{"formula": "SnGa4S7", "sg": "Pc", "case": "-1% biaxial strain in the (001) plane", "xc": "MACE-MPA-0 (machine-learned potential)", "strain-induced change in total energy [meV per atom]": 1.175, "avg. in-plane stress (+ = tension) [GPa]": -0.774}
{"formula": "BaPbAu2As2", "sg": "P-3m1", "case": "+1.6% biaxial strain in the (11-20) plane, other dimensions held", "xc": "PET-OMAD-S (machine-learned potential)", "strain-induced change in total energy [meV per atom]": 5.150, "avg. in-plane stress (+ = tension) [GPa]": 2.022}
{"formula": "Ba5Ga5Sn", "sg": "P-6m2", "case": "(0001) biaxial strain, ε_∥ = +2.4%, ε_⊥ = 0", "xc": "PET-OMat-S (machine-learned potential)", "strain-induced change in total energy [meV per atom]": 6.793, "avg. in-plane stress (+ = tension) [GPa]": 1.271}
{"formula": "Sc2Cu2Al2InSn", "sg": "Cmmm", "case": "+2.25% biaxial strain in the (100) plane", "xc": "r2SCAN", "remark": "doubtful", "strain-induced change in total energy [meV per atom]": 8.414}
{"formula": "Fe3B", "sg": "I-42m", "case": "ε_biax = +3% in the (001) plane", "xc": "PET-OMat-S (machine-learned potential)", "strain-induced change in total energy [meV per atom]": 17.33, "avg. in-plane stress (+ = tension) [GPa]": 9.299}
{"formula": "hexagonal close-packed Al", "case": "[0001]–[11-20] shear strain: +5.4%", "xc": "r2SCAN", "remark": "doubtful: the k-mesh, or the interpolation on it, may be too coarse", "strain-induced change in total energy [meV per atom]": 4.584, "shear stress σ_s [GPa]": 0.928}
{"formula": "SnPb2Si13", "sg": "P-42m", "case": "ε_biax = -1.2% in the (001) plane", "xc": "r2SCAN", "strain-induced change in total energy [meV per atom]": 3.029, "avg. in-plane stress (+ = tension) [GPa]": -1.790}
{"formula": "Ta6W", "sg": "C2/m", "case": "+3% biaxial strain in the (010) plane", "xc": "SevenNet-l3i5 (machine-learned potential)", "strain-induced change in total energy [meV per atom]": 16.00, "avg. in-plane stress (+ = tension) [GPa]": 4.552}
{"formula": "Ta5Cr2", "sg": "R-3m", "case": "ε_biax = -1.5% in the (0001) plane", "xc": "PET-OMAD-S (machine-learned potential)", "strain-induced change in total energy [meV per atom]": 5.311, "avg. in-plane stress (+ = tension) [GPa]": -3.539}
{"formula": "Mg2GeSiO6", "sg": "Cc", "case": "uniaxial [001] strain of +1.2%", "xc": "MACE-MPA-0 (machine-learned potential)", "strain-induced change in total energy [meV per atom]": 0.850, "uniaxial stress σ (positive in tension) [GPa]": 2.035}
{"formula": "CaInF6", "sg": "Fm-3m", "case": "ε_biax = +1.5% in the (001) plane", "xc": "MACE-MPA-0 (machine-learned potential)", "strain-induced change in total energy [meV per atom]": 1.218, "avg. in-plane stress (+ = tension) [GPa]": 0.566}
{"formula": "CdGa4Sb4Se", "sg": "R3m", "case": "ε_biax = +0.8% in the (0001) plane", "xc": "N12", "strain-induced change in total energy [meV per atom]": 0.987, "avg. in-plane stress (+ = tension) [GPa]": 0.844}
{"formula": "HfZr2TiO8", "sg": "C222", "case": "ε_biax = +1.5% in the (010) plane", "xc": "PBEsol", "strain-induced change in total energy [meV per atom]": 4.748, "avg. in-plane stress (+ = tension) [GPa]": 4.004}
{"formula": "LaY2ScP4", "sg": "Imma", "case": "ε_biax = -0.75% in the (001) plane", "xc": "PET-OMAD-S (machine-learned potential)", "strain-induced change in total energy [meV per atom]": 1.190, "avg. in-plane stress (+ = tension) [GPa]": -1.161}
{"formula": "Ni2CoCuIn2", "sg": "P3m1", "case": "+1.5% biaxial strain in the (0001) plane", "xc": "SevenNet-l3i5 (machine-learned potential)", "strain-induced change in total energy [meV per atom]": 4.929, "avg. in-plane stress (+ = tension) [GPa]": 3.690}
{"formula": "CuAu-ordered CuInS2", "sg": "P-4m2", "case": "under uniaxial strain of +1% in the [110] direction, other dimensions fixed", "xc": "MS2", "strain-induced change in total energy [meV per atom]": 0.412, "uniaxial stress σ (positive in tension) [GPa]": 0.939}
{"formula": "Cd4Hg2SeSTe4", "sg": "C222", "case": "ε_biax = +1% in the (001) plane", "xc": "GAM", "strain-induced change in total energy [meV per atom]": 0.480, "avg. in-plane stress (+ = tension) [GPa]": 0.336}
{"formula": "Cu3CS4", "sg": "I-42m", "case": "under uniaxial strain of +1% in the [001] direction, other dimensions fixed", "xc": "r2SCAN", "strain-induced change in total energy [meV per atom]": 0.709, "uniaxial stress σ (positive in tension) [GPa]": 1.382}
{"formula": "Bi6S2Te7", "sg": "C2/m", "case": "ε_biax = -1.5% in the (100) plane", "xc": "GFN1-xTB (tight binding)", "strain-induced change in total energy [meV per atom]": 3.828, "avg. in-plane stress (+ = tension) [GPa]": -1.354}
{"formula": "KNa2YCl6", "sg": "R3", "case": "(0001) biaxial strain, ε_∥ = +3%, ε_⊥ = 0", "xc": "PBEsol", "strain-induced change in total energy [meV per atom]": 4.469, "avg. in-plane stress (+ = tension) [GPa]": 1.212}
{"formula": "wurtzite CuH", "case": "(0001) biaxial strain, ε_∥ = +2.4%, ε_⊥ = 0", "xc": "SevenNet-l3i5+D3(BJ) (machine-learned potential)", "strain-induced change in total energy [meV per atom]": 8.398, "avg. in-plane stress (+ = tension) [GPa]": 6.822}
{"formula": "FePd4Ni4", "sg": "C2/m", "case": "(100) biaxial strain, ε_∥ = +2%, ε_⊥ = 0", "xc": "SevenNet-l3i5 (machine-learned potential)", "strain-induced change in total energy [meV per atom]": 13.47, "avg. in-plane stress (+ = tension) [GPa]": 7.869}
{"formula": "TiNi2Pt", "sg": "P4/mmm", "case": "ε_biax = +3% in the (001) plane", "xc": "EAM (force field)", "remark": "doubtful: it relaxed to a cell whose proportions differ from the given one's by over 8%", "strain-induced change in total energy [meV per atom]": 5.252, "avg. in-plane stress (+ = tension) [GPa]": 1.865}
{"formula": "KGaGeO4", "sg": "I-4", "case": "uniaxial [110] strain of -1%", "xc": "r2SCAN", "strain-induced change in total energy [meV per atom]": 0.402, "uniaxial stress σ (positive in tension) [GPa]": -0.650}